formula & symmetry & functional & result \\
\hline
NbCuZn2 & P4/mmm & DFT (r2SCAN) & lattice parameter a 2.810 Å; unit cell dimension c 7.168 Å; D$_{calc}$ 8.423 g/cm3; average nearest-neighbor distance ⟨d$_{NN}$⟩ 2.603 Å \\
TaMoRh$_{6}$ & P$\bar{6}$m2 & DFT (r2SCAN) & enthalpy of formation -0.4 eV atom⁻¹ \\